At the PBE level, Sn₃GeC₂ in Imm2, No. 44 shows a calculated energy gap of 0.00 eV.